Task: estimate the r2SCAN result for monoclinic ZnHgCdMgSe4 (space group Pm, No. 6) (remark: without LO-TO splitting).
Answer: highest optical phonon frequency at Γ 285 1/cm

Q: What does HSE06 give for BaHfBi2 (space group R-3m) (remark: without LO-TO splitting)?
A: The highest optical phonon frequency at Γ is 127 1/cm.